1. K₂YBiTe₄ (P2/m): r²SCAN+rVV10 number of electrons in occupied 5s states per Te atom 1.8, barycentre of the filled part of the Te 5s band referenced to the valence band edge E_v -9.84 eV, number of electrons in occupied 5p states per Te atom 4.8, barycentre of the filled part of the Te 5p band referenced to the valence band edge E_v -1.35 eV
2. AgAlCr4Se8 (F-43m): r2SCAN meta-GGA number of electrons in occupied 4d states per Ag atom 9.8, barycentre of the filled part of the Ag 4d band referenced to the valence band edge E_v -3.59 eV, number of electrons in occupied 3p states per Al atom 1.6, number of electrons in occupied 3d states per Cr atom 4.7, barycentre of the filled part of the Cr 3d band referenced to the valence band edge E_v -2.06 eV, number of electrons in occupied 4p states per Se atom 4.7